Within r2SCAN meta-GGA, Ca diffusion by exchange with a vacancy in Ni2Al3 in P-3m1, no. 164 (at an Al lattice site with a paired Al vacancy, rich limits bounded by the pure elements or by spontaneously forming vacancies, no competing compounds included) (remark: this method missed its lab check; diffusion in real samples may be far faster) is found to have an Ea for diffusion, equilibrium cv, Ni-rich of 2.72 eV and an Ea for diffusion, equilibrium cv, Al-rich of 3.79 eV. An H atom (neighbours Zn at 1.66 Å (which has 3 O), In at 1.92 Å (5 O); nearest O at 2.33 and 2.38 Å) at an O vacancy with one H 4.1 Å away (charge -1; as H on metal; the missing O was bonded to 2 In and 2 Zn; the metals nearest to the vacant site are Zn at 1.6 Å, In at 1.8 Å, In at 2.5 Å, In at 3.1 Å and Zn at 3.3 Å) in amorphous In-Zn-O with In:Zn = 1:1 was studied in HSE06 on r²SCAN geometries (remark: such values missed their lab check, which had only other elements; a learned potential made the glass; metals trap two of the electrons, and in HSE06 such forms are almost never as stable as charge +1), where its C_Q (e²qQ/h) of ²H equals 0.073 MHz and its EFG asymmetry parameter η equals 0.24. the gas-phase dissociation BPhCl2 → BPhCl + Cl was studied in CCSD(T)//ωB97X-D3(BJ) (remark: not checked against measurements), where its bond dissociation energy D_0 equals 5.21 eV. Within HISS, As on O's site in monoclinic ZrO2 in P21/c (on the O site with 4 Zr neighbours at a mean 2.21 Å, net spin 1 μB at charge +4 and 0 μB at charge +3) (remark: it has rearranged away from the named sites; one charge is never the lowest (negative U); the host also self-traps holes; such barriers missed their lab check, and real ones can be far lower) is found to have a classical hole capture barrier at charge +3 from the configuration coordinate diagram of 0.43 eV and a Marcus barrier for hole capture in charge state +3 of 0.38 eV. The point defect Ge_Al in NbAl3 in I4/mmm, no. 139 (energetically preferred site among the inequivalent ones) was studied in RPBE on r²SCAN geometries (remark: not checked against measurements), where its Ge impurity formation energy, referenced to bulk Ge and bulk Al equals 0.49 eV. gaseous Hf(NEt2) (name: (diethylamido)hafnium) was studied in binary-encounter-Bethe (BEB) theory on G0W0 levels//ωB97X-D3(BJ) (remark: not checked against measurements), where its electron-impact TICS at 50 eV equals 21.3 Å², its electron-impact TICS at 70 eV equals 21.6 Å², its electron-impact TICS at 100 eV equals 20.4 Å², its electron-impact TICS at 200 eV equals 15.6 Å², its electron-impact TICS at 500 eV equals 8.94 Å² and its electron-impact TICS at 1000 eV equals 5.37 Å². The Al_Si–Te_Si complex in Si-I (charge 0, spin 1/2, about C3v symmetry, nucleus: Si with 4 Si at 2.36 Å, 4.49 Å from the atom with the most spin, mean of 3 alike) was studied in DD-PBE0 on HSE06 geometries (remark: the cell is far too small for this state; the isotropic part lacks core polarization), where its ²⁹Si Fermi contact term equals -21.4 MHz and its axial spin-dipolar term b of the ²⁹Si A-tensor (A∥ = a_iso + 2b) equals 0.05 MHz. The ligand transfer F* + BCl3 → Cl* + BFCl2, which hands Cl to a top Hf atom (originally bonded to 6 F) on HfOF2 in amorphous form (1.39 nm^2 surface supercell) was studied in ωB97M-V//r²SCAN+rVV10 (remark: r2SCAN+rVV10 missed its lab check on barriers; a lower path may exist; a more strongly bound state lies off this path; one site of one small amorphous model; the barrier may be largely the molecule's release from another site), where its Ea,overall (largest rise from any state to a later one, incl. desorption) equals 0.55 eV. The reaction ZrBr3* + F* + HBr(g) → ZrBr4* + HF(g) at a top Zr atom (originally bonded to 6 F) on β-ZrF4 (-111) surface (1.80 nm^2 surface supercell) was studied in ωB97M-V//r²SCAN+rVV10 (remark: not checked against measurements; a state may be metastable), where its ΔE_uptake of the ligand equals 0.82 eV. Within r2SCAN meta-GGA, NiSi in Pnma (MnP-type structure, axes b < a < c, in uniaxial strain normal to (001), lateral lattice held) (remark: the structure may change to another form before the highest stress; past the first instability in r2SCAN) is found to have a length of the most stretched Ni–Ni bond at 20.2% tensile strain of 3.571 Å, a length of the most stretched Ni–Ni bond at 21% tensile strain of 3.617 Å, a length of the most stretched Ni–Ni bond at 21.8% tensile strain of 3.690 Å, a length of the most stretched Ni–Ni bond at 22.5% tensile strain of 3.722 Å, a length of the most stretched Ni–Ni bond at 24% tensile strain of 3.797 Å and a length of the most stretched Ni–Ni bond at 27% tensile strain of 3.910 Å. Within PBEsol on r²SCAN geometries, Cr substituting for Ru at an intrinsic stacking fault (ISF) on (111) in Ru in Fm-3m, no. 225 (remark: not checked against measurements; this method finds another magnetic state) is found to have a segregation energy at the site closest to the fault plane (negative = bound) of -0.192 eV and a segregation energy E_seg on the site near the fault with the lowest r2SCAN energy, which this method does not place lowest, negative when bound of 0.004 eV. the gas-phase reaction [InCl2(OAc)]2 → 2 InCl2(OAc) was studied in a collision-limit estimate on r²SCAN-D4//PBE0-D3(BJ) (remark: not checked against measurements), where its log10 k∞ (s⁻¹), upper bound, 200 °C equals 7.5, its log10 k∞ (s⁻¹), upper bound, 300 °C equals 9.4 and its log10 k∞ (s⁻¹), upper bound, 400 °C equals 10.8.